Simulation summary

Q: What does DFT-r2SCAN give for a (100) slab of orthorhombic Cu2SiO3 (space group Immm)?
A: The surface energy σ is 0.28 J m⁻².

Q: What does DFT-r2SCAN give for a (110) slab of tetragonal AgInSn2Se2S4 (space group I41/amd)?
A: The surface energy σ is 0.35 J m⁻².

Q: What does DFT-r2SCAN give for a (3-1-21) slab of rhombohedral Cs6Pt5 (space group R-3) (remark: perhaps lowered by a distortion)?
A: The surface energy σ is 0.33 J m⁻².

Q: What does r²SCAN+rVV10 give for a (0001) slab of trigonal WTeSe (space group P31c)?
A: The surface energy σ is 0.17 J m⁻².

Q: What does DFT-r2SCAN give for the (11-2) surface of Ca24Mg7AuO32 (space group C2/m)?
A: The surface energy σ is 1.31 J m⁻².

Q: What does DFT-r2SCAN give for a (411) slab of cubic Ru4Ge3 (space group I-43d) (remark: perhaps lowered by a distortion)?
A: The surface energy σ is 1.00 J m⁻².

Q: What does DFT-r2SCAN give for a (001) slab of orthorhombic Y3BiO7 (space group Cmcm)?
A: The surface energy σ is 1.12 J m⁻².

Q: What does r²SCAN+rVV10 give for a (10-11) slab of hexagonal Sr2Mg2CuAs3 (space group P63/mmc) (remark: may be polar)?
A: The surface energy σ is 0.94 J m⁻².

Task: estimate the DFT-r2SCAN result for a (311) slab of orthorhombic SrLaGa3O7 (space group Cmm2).
Answer: surface energy σ 1.13 J m⁻²

Task: estimate the DFT-r2SCAN result for a (312) slab of orthorhombic K3Gd3O5NH (space group Cmc21).
Answer: surface energy σ 0.82 J m⁻²

Q: What does DFT-r2SCAN give for a (10-11) slab of hexagonal NiCu8Ge3 (space group P63) (nonmagnetic calculation)?
A: The surface energy σ is 1.25 J m⁻².

Q: What does DFT-r2SCAN give for a (210) slab of tetragonal Ti2WRu5B2 (space group P4/mbm)?
A: The surface energy σ is 3.04 J m⁻².

Q: What does DFT-r2SCAN give for a (100) slab of monoclinic LaBeB3O7 (space group Pc)?
A: The surface energy σ is 1.38 J m⁻².

Q: What does DFT-r2SCAN give for a (010) slab of monoclinic HfMo2O6 (space group P21/c)?
A: The surface energy σ is 1.55 J m⁻².

Task: estimate the DFT-r2SCAN result for the (1-11) surface of AgSc31Se32S16 (space group P-1).
Answer: surface energy σ 0.52 J m⁻²

Q: What does DFT-r2SCAN give for a (201) slab of tetragonal Fe13Ir3 (space group P4/mmm)?
A: The surface energy σ is 2.67 J m⁻².

Q: What does DFT-r2SCAN give for the (20-21) surface of ThAl3 (space group P63/mmc)?
A: The surface energy σ is 1.28 J m⁻².

Task: estimate the r²SCAN+U result for a (01-15) slab of rhombohedral Al3VO6 (space group R3).
Answer: surface energy σ 1.99 J m⁻²

Q: What does r²SCAN+U+rVV10 give for the (10-1) surface of α-CuV2O6 (space group P-1)?
A: The surface energy σ is 0.86 J m⁻².

Task: estimate the r²SCAN+rVV10 result for the (201) surface of Bi6RhThO8(NO3)8 (space group Cm) (remark: perhaps lowered by a distortion).
Answer: surface energy σ 0.42 J m⁻²

Task: estimate the r²SCAN+rVV10 result for the (110) surface of Al2TeS2 (space group I41md).
Answer: surface energy σ 0.69 J m⁻²

Task: estimate the DFT-r2SCAN result for a (321) slab of Pu2C3-type La2C3 (remark: perhaps lowered by a distortion).
Answer: surface energy σ 0.89 J m⁻²

Q: What does DFT-r2SCAN give for a (331) slab of cubic TiPd2Zn (space group Fm-3m)?
A: The surface energy σ is 1.73 J m⁻².

Task: estimate the DFT-r2SCAN result for a (100) slab of orthorhombic LaBiGa2O6 (space group Cmc21).
Answer: surface energy σ 0.77 J m⁻²